Computed values

α-(UO2)2(C2O4)(OH)2·2H2O; r2SCAN+rVV10 shifted to the HSE06 gap; static refractive index n(0) 1.73; ε_inf 3.00; n(589 nm) 1.76; long-wavelength refractive-index anisotropy 0.159; Δn(589 nm) 0.159; reciprocal dispersive power 36
Ra2ScO3Cl (space group P4/nmm); r²SCAN; in-plane (ab) hole effective mass 1.9 m0
Ca2ZnSi3 (space group Fmmm); r²SCAN (remark: metallic, and in good metals electrons carry most of the heat); Pugh's ductility index (B/G) 1.37; longitudinal sound velocity 6.59 km s⁻¹; transverse elastic wave velocity vt 4.01 km s⁻¹; mean acoustic wave velocity 4.43 km s⁻¹; Debye characteristic temperature 481 K; minimum lattice thermal conductivity 1.1 W m⁻¹ K⁻¹
C14H14AgClN4O6 (space group C2/c); r2SCAN+rVV10; ∂Eg/∂p -127 meV/GPa; theoretical band gap volume deformation potential 2.34 eV; theoretical logarithmic volume derivative of the minimum direct bandgap 2.09 eV; modulus of hydrostatic compression 18.4 GPa
Y3CSb (space group P4/mbm); r²SCAN; ΔEf -0.79 eV/atom
CrZr3S8 (space group R-3m); r2SCAN+rVV10; shear modulus μ 13.3 GPa; Young modulus 35.8 GPa; Poisson coefficient 0.34; volumetric mass density 3.67 g/cm3; modulus of hydrostatic compression 32.1 GPa; universal anisotropy index A^U 20
BaLa3Se4 (space group Cmmm); r2SCAN+rVV10; ε1 at 633 nm 0.30; imaginary part of the dielectric function at 633 nm 3.2
Nb2Rh3Ir3 (space group Pmmm); r²SCAN; ρλ product along the least favorable axis 13.4 ×10⁻¹⁶ Ω m²